Simulation summary

We ran PBEsol on Mg_i in gallium antimonide-I (charge state +2) (remark: the host's gap nearly or wholly closes in this functional) and found that its stretching force constant between magnesium and each of its 4 nearest gallium atoms is 2.1 eV/Å² and its stretching force constant between magnesium and each of its 6 nearest antimony atoms is 1.1 eV/Å².
When Tc_Ti in rutile titania (net magnetization 0 μB (q = +3), 1 μB (q = +2)) is calculated with HSE06 (remark: depends on the cell's size; such barriers missed their lab check, and real ones can be far lower), the classical barrier to electron trapping by the defect in charge state +3, from configuration-coordinate curves is 0.59 eV and the Marcus electron-capture barrier, q = +3 is 0.59 eV.
When the etch step (*N)3Si(NH2) + HF(g) + H2O(g) → (*N)2SiF(NH2) + *NH + H2O(g) (HF breaking the Si-N back bond, with H2O as the proton's relay) on β-Si3N4(10-10) with 4.5 NH2 and 4.5 NH per nm² (1.32 nm² cell) is calculated with r2SCAN+rVV10, the change in perpendicular dipole moment per cell from the starting surface to the end of the step (positive towards the vacuum, any evolved gas removed) is -0.12 e Å.
When a Ga atom (bonded to 4 O; 3.79 Å from the defect) at interstitial H (charge -1; as H on metal; nearest metals Ga at 1.5 Å, Ga at 2.6 Å, Zn at 2.9 Å, Zn at 3.0 Å and Ga at 3.1 Å) in amorphous Ga-Zn mixed oxide with a molar Ga-to-Zn ratio of 1:2 is calculated with r2SCAN (remark: not checked against measurements; a learned potential made the glass; usually not the lowest form at this charge; includes a lasting rearrangement of the glass; without the cell's charged background, about 0.2 eV higher per unit of positive charge; with the core hole its sign may differ), the ΔEB(Ga 1s, initial state) with respect to the pristine-film Ga average is 0.03 eV and the initial-state gallium 1s core-electron binding energy minus that of the same atom without the defect is 0.12 eV.
We ran ωB97X-D3(BJ) on the gas-phase protolysis NbH2Cl3 + H2 → NbH3Cl2 + HCl and found that its molar reaction entropy ΔrS at T = 298 K and p = 1 bar is 16.6 J/(mol K) and its ZPE correction to ΔH_rxn is 6.3 kJ mol⁻¹.
We ran r2SCAN+rVV10 on a short-circuited Ti(0001)/wurtzite Al0.86Sc0.14N(0001)/Ti(0001) capacitor (thickness 8 cation planes, ordered alloy with minority-cation zigzag chains, hcp Ti at the film's in-plane lattice, single-domain, layers numbered from the interface with negative bound charge (P pointing away from it)) (remark: not checked against measurements; an interface reacted) and found that its mean net Bader charge on the cations of cation layer 1 is 1.65 e, its mean net Bader charge on the cations of cation layer 2 is 2.32 e, its mean net Bader charge on the cations of cation layer 3 is 2.32 e, its mean net Bader charge on the cations of cation layer 4 is 2.32 e, its mean net Bader charge on the cations of cation layer 5 is 2.32 e and its mean net Bader charge on the cations of cation layer 6 is 2.32 e.
When SiH3 on Ru(10-15) + 2.4 Me-amd/nm² precoverage (1.69 nm² cell, Me-amd: N,N'-dimethylacetamidinate) is calculated with r2SCAN+rVV10//rev-vdW-DF2 (remark: the same calculation in rev-vdW-DF2 missed its lab check on clean surfaces; an adsorbed state may be short-lived; the clean surface's cell may differ in width), the E_ads − E_ads(clean surface), positive if weaker is 0.19 eV.
We ran LDA on rutile TiO2 with 1 Pb for Ti and 2 interstitial H in 16 formula units (lowest arrangement found, stress-free, space group P1, the ideal rutile cell's axes a ≤ b) (remark: not checked against measurements; the rutile cell can't hold a distortion that may lower it) and found that its cell length a is 4.522 Å, its b is 4.690 Å, its c-axis lattice constant is 2.977 Å, its V/Z is 31.55 Å3 and its largest departure of a unit-cell angle from 90° is 1.5 °.
When a free-standing (112) nanofilm (thickness 1.83 nm) of diplatinum silicide (I4/mmm) (9-atomic-layer-thick film) is calculated with PBEsol on rescaled r2SCAN geometries (remark: not checked against measurements), the energy per atom relative to the bulk crystal at 0 K is 0.173 eV/atom and the excess energy per unit nominal surface area at 0 K is 1.66 J/m2.
When the reaction Zn* + 2 Cl* + 2 PEt3(g) → Zn vacancy + ZnCl2(PEt3)2(g) at a top Zn atom (originally bonded to 4 Cl) on δ-ZnCl2 cut to expose its (100) plane (surface unit cell of 1.82 nm²) is calculated with ωB97M-V//r2SCAN+rVV10 (remark: not checked against measurements), the net reaction energy per atom removed is 0.24 eV.
When a shorted metal-ferroelectric-metal structure of Pca2_1 Hf0.5Zr0.5O2(001) with W(110) as top and bottom electrodes (8 cation planes thick, ordered alloy, bcc W strained to fit the film, abrupt single-domain model, polarization counted from cubic fluorite, with Sr in place of all the outermost cations and 1 O removed for each outermost cation at its top interface, polarized away from the top interface) is calculated with PBEsol on r2SCAN+rVV10 geometries (remark: not checked against measurements), the Ez in the film (+z along the out-of-plane polarization) is 5.3 MV/cm.
When an isolated slab with 8 metal-atom layers built from bulk P42/nmc HfO2 in the (100) orientation (orientation given for a 3.6 × 3.6 × 5.2 Å bulk cell, 2×1 slab cell, adsorbate-free) is calculated with r2SCAN+rVV10 (remark: not checked against measurements; it may have no barrier to the lower form; only metastable), the cation interlayer distance d_1,2, counted from the higher-vacuum-level face is 1.612 Å, the cation interlayer distance d_2,3, counted from the higher-vacuum-level face is 1.918 Å, the cation interlayer distance d_3,4, counted from the higher-vacuum-level face is 1.767 Å, the cation interlayer distance d_4,5, counted from the higher-vacuum-level face is 1.824 Å, the cation interlayer distance d_5,6, counted from the higher-vacuum-level face is 1.757 Å and the cation interlayer distance d_6,7, counted from the higher-vacuum-level face is 1.934 Å.
When interstitial H near the interface of amorphous La2O3 on amorphous SiO2 (3.1 Å into the amorphous La2O3 from interface 1, bonded to 1 La + 1 O at charge +1, bonded to 3 La at charge -1) is calculated with HISS (remark: one site in one model; the H stays a proton, with its electrons on the stack's own atoms; the same calculation in HSE06 missed its lab check), the U_eff = E(q+1) + E(q−1) − 2E(q) at q = 0 is -1.47 eV.
When O diffusion along the coincident-site Cu(111)/Al2O3(0001) heterointerface (Al-terminated α-Al2O3) (domain-matched at 13:4 surface unit cells, 13.9° twist, Al2O3 carrying strains of -4.2% and -4.2%) is calculated with PBEsol (remark: the same calculation in r2SCAN missed its lab check; an idealized interface; the cell's two interfaces act on each other across the thin layer), the substitutional oxygen energy relative to the most stable oxygen state there is 0.53 eV and the relative energy of interstitial O, referenced to the most stable O state there is 0.00 eV.
When a GaSe/CuBiP2Se6 heterostructure (monolayer on polar monolayer) (√3×√3/1×1 supercell, twist angle 30°, polar layer strained to match, its polarization pointing toward GaSe, which is on its Cu side) is calculated with rev-vdW-DF2 (remark: not checked against measurements), the change in electrostatic potential from the vacuum below to the vacuum above is 0.258 V.
When interstitial Mg in rhombohedral Bi2Te3 (R-3m) (with the pure elements as reservoirs) is calculated with HSE06 (remark: a lower state may be missing; not checked against measurements), the defect formation energy E^f for a mid-gap Fermi level is -1.11 eV, the thermodynamically stable charge state at EF = E_VBM + Eg/2 is 2 e and the formation energy (charge +2, Fermi level at VBM) is -1.97 eV.
When the aqueous protolysis reaction [Ce(H3SiO4)(H2O)7]³⁺ ⇄ [Ce(H3SiO4)(OH)(H2O)6]²⁺ + H⁺ (ligand, in any protonation state: silicate) is calculated with ωB97M-V/SMD//B3LYP-D4 with 12 explicit outer waters (remark: this method missed its lab check; the method's mean absolute error on like measurements is 1.6 log units), the −log₁₀ Ka (T = 25 °C) is -0.2 and the ΔrG⦵(25 °C) is -1.3 kJ mol⁻¹.
When an In atom (bonded to 4 O and 1 H; to 4 O without the defect; 2.07 Å from the defect) at interstitial H (charge -1; as H on metal; nearest metals Zn at 1.6 Å, In at 2.1 Å, In at 2.6 Å, In at 3.0 Å and In at 3.4 Å) in amorphous In-Ga-Zn oxide (In:Ga:Zn = 2:1:2) is calculated with LAK on r2SCAN geometries (remark: such values missed their lab check, which had only other elements; a learned potential made the glass; usually not the lowest form at this charge; the sign means little, as η is near 1), the quadrupole coupling constant C_Q of ¹¹⁵In is 175 MHz.
When the reaction O-H* + Al(OMe)3 → O-Al(OMe)2* + MeOH (first ligand exchange) on hydroxylated α-Al2O3(0001), with 15.3 bridging OH per nm² (1.37 nm² cell) is calculated with RPBE//r2SCAN+rVV10 (remark: r2SCAN+rVV10 missed its lab check on barriers; the path ends above the lowest product, and the step's own rise may be far lower), the overall barrier for reaction and desorption, taken as the largest uphill energy difference from any earlier to any later state is 0.63 eV.
When an ordered monolayer of the carboxylic acid C11H5F17O2 (R-COOH → RCOO* + ½ H2, R = 1H,1H,2H,2H-perfluorodecyl) on bare Cu(110) surface (2-molecule cell, 3.72 molecules/nm²) is calculated with rev-vdW-DF2 (remark: this kind of calculation missed its lab check; such tilts were far too large), the average tail tilt angle from the surface normal is 25.5 °.
We ran HISS on Co_La in A-lanthana (net magnetization 4 μB (q = 0), 3 μB (q = -1)) (remark: such values missed their lab check) and found that its classical (Franck-Condon) emission energy for radiative electron capture at charge 0 is 2.19 eV and its vertical photoionization energy for electron emission from charge state -1 is 4.98 eV.
When H interstitial close to the Si(001)/HfO2 interface (0.1 Å into the amorphous HfO2 from interface 2, the lower (001) face of Si against HfO2, bonded to 1 O at charge +1, bonded to 1 H at charge -1) is calculated with HISS (remark: one site in one model; shallow levels aren't counted; the defect moves or rebonds away from this site; its depth differs with its charge), the stable charge state q for EF = EV (Si) is 1 e and the thermodynamically stable charge state for EF at the Si CBM is -1 e.
When the gas-phase dissociative electron attachment e⁻ + IrCp(vtms)(CO) → IrCp(CO)⁻ + SiMe3(vinyl) (vtms: vinyltrimethylsilane) is calculated with r2SCAN-D4//ωB97X-D3(BJ) (remark: not checked against measurements), the 0 K thermochemical threshold energy is 1.08 eV.
We ran HSE06 on Br on O's site in rhombohedral BaTiO3 (R3m) (remark: this method missed its lab check on levels) and found that its full width at half maximum of the emission band at 300 K for hole capture at charge 0 is 0.71 eV.